Computed values

At the r²SCAN+rVV10 level, a (10-1)-oriented I1 Se4 Te1 surface (C2/m) shows a work function of 5.08 eV.

At the DFT (r2SCAN) level, the (011) surface of HfFe2Si2 (Pbcm) shows a work function of 4.33 eV.

At the DFT (r2SCAN) level, the (10-12) face of Nb-Ni-Ga compound Nb2Ni3Ga (P63/mmc) shows a work function of 4.01 eV.

According to DFT (r2SCAN), the (021) face of yttrium scandium sulfide (YSc2S4) (Cmmm) has a work function of 4.47 eV.

According to DFT (r2SCAN), the (112) face of niobium copper silicide (Nb2CuSi2) (Immm) has a work function of 4.53 eV.

At the DFT (r2SCAN) level, the (331) face of protactinium cobalt boride (Pa2Co6B) (Fm-3m) shows a work function of 4.09 eV.

According to DFT (r2SCAN), the (10-14) face of Hf-Co-Al compound HfCo3Al2 (P-3m1) has a work function of 4.50 eV.

At the DFT (r2SCAN) level, the (0001) face of tantalum aluminum carbide (Ta2Al4C5) (R-3m) shows a work function of 3.67 eV.

At the r²SCAN+rVV10 level, the (111) surface of La2UTc2 (C2/c) shows a work function of 2.87 eV.

According to DFT (r2SCAN), the (21-30) face of strontium chromium selenide (Sr3CrSe5) (P63/mcm) has a work function of 2.92 eV.

At the r²SCAN+rVV10 level, the (011) surface of Pd3AgBi (P21/m) shows a work function of 4.33 eV.

According to DFT (LDA), the (10-10) face of scandium zinc telluride (Sc6ZnTe2) (P-62m) has a work function of 3.67 eV.

According to DFT (r2SCAN), the (103) face of Co-Ir compound Co4Ir5 (Immm) has a work function of 5.18 eV.

At the DFT (r2SCAN) level, a (01-12)-oriented alpha-ditantalum carbide surface (P-3m1) shows a work function of 3.71 eV.

At the DFT (r2SCAN) level, the (010) face of strontium rhodium platinum boride (Sr2Rh4PtB4) (Fmmm) shows a work function of 2.65 eV.

According to DFT (r2SCAN), the (210) surface of RhBe (Pm-3m) has a work function of 4.56 eV.